Simulation summary

Formula & Symmetry & Case & Theory & Result \\
\hline
Ba1 Ge1 Ni2 & Pmmn, #59 & - & DFT (r2SCAN) & resistivity at 300 K of a square wire 8 nm wide in r2SCAN, with any correction for spin-orbit coupling 18.7 μΩ cm; Drude lifetime of the electrons at 300 K in r2SCAN, with any correction for spin-orbit coupling 20.4 fs; phonon-limited resistivity at 77 K by Ziman's formula in r2SCAN, with any correction for spin-orbit coupling 3.59 μΩ cm; plasma energy in r2SCAN 3.49 eV; rise of the phonon-limited resistivity with temperature at 300 K in r2SCAN, with any correction for spin-orbit coupling 0.353 % per K; ratio of the highest to the lowest resistivity by direction in r2SCAN, with any correction for spin-orbit coupling 15.93 \\
SrCa3O4 & Pm-3m & - & DFT (r2SCAN) & lattice thermal conductivity along a at 300 K by the Boltzmann equation in r2SCAN 10.97 W/(m K); lattice thermal conductivity along b at 300 K by the Boltzmann equation in r2SCAN 10.97 W/(m K); lattice thermal conductivity along c at 300 K by the Boltzmann equation in r2SCAN 10.97 W/(m K); free path beyond which half of the heat is carried at 300 K by the Boltzmann equation in r2SCAN 71.3 nm; mean lattice thermal conductivity with one isotope of each element at 300 K by the Boltzmann equation in r2SCAN 11.05 W/(m K); share of the heat-carrying phonons' scattering that is by four-phonon collisions at 300 K by the Boltzmann equation in r2SCAN 9.0 % \\
double perovskite Ba2YSbO6 & Fm-3m, #225 & - & hybrid DFT (HSE06) & calculated least direct gap 5.73 eV \\
Sb1 Te5 & P2/m, #10 & - & r2SCAN+rVV10 & net moment 0.0 μB per atom \\
chalcopyrite InGaP2 & I-42d, #122 & - & r2SCAN+rVV10 & shear modulus 44 GPa; Young's modulus 112 GPa \\
Cu5 O10 V2 & P-1, #2 & - & r2SCAN+U & highest vibration at Γ, without the longitudinal shift 869 cm⁻¹; share of the strongest infrared line in the strength of all 22 %; strength of the strongest infrared line 3078 km/mol per formula unit; strength per volume of all the infrared lines 69.55 km/mol per Å³; frequency of the strongest infrared line 703 cm⁻¹ \\
Cu2ZnSiSe2S2 & Pc & temperature: 300 & DFT (r2SCAN) & lattice thermal conductivity in its best direction at 300 K by the Boltzmann equation in r2SCAN 4.53 W/(m K); mean lattice thermal conductivity with one isotope of each element at 300 K by the Boltzmann equation in r2SCAN 4.36 W/(m K); share of the heat-carrying phonons' scattering that is by four-phonon collisions at 300 K by the Boltzmann equation in r2SCAN 11.0 %; free path beyond which half of the heat is carried at 300 K by the Boltzmann equation in r2SCAN 157.8 nm; lattice thermal conductivity along a at 300 K by the Boltzmann equation in r2SCAN 4.16 W/(m K); lattice thermal conductivity along b at 300 K by the Boltzmann equation in r2SCAN 4.31 W/(m K) \\
K3B6O10Cl & R3m & - & r2SCANh & static permittivity 5 \\
Nb3SiC & Cmcm & - & DFT (r2SCAN) & spread of the superconducting gap over the Fermi surface in r2SCAN, with any correction for spin-orbit coupling 47 %; London penetration depth without defects in r2SCAN, with any correction for spin-orbit coupling 65 nm; coherence length without defects in r2SCAN, with any correction for spin-orbit coupling 331 nm; product of λ and the phonons' mean square energy in r2SCAN, with any correction for spin-orbit coupling 528 meV²; logarithmic mean energy of the phonons that couple in r2SCAN, with any correction for spin-orbit coupling 24.9 meV \\
Ag3 Ga1 Mg1 & P21/c, #14 & - & DFT (r2SCAN) & volume 17 Å³ per atom \\
Ca1 P2 Sr1 & P-62m, #189 & - & strained cells' stresses (r2SCAN) & longitudinal modulus, as AMSET was given it 96 GPa \\
BaPb2Bi2 & R-3m & - & r2SCAN+rVV10 & shear modulus 18 GPa; Young's modulus 44 GPa \\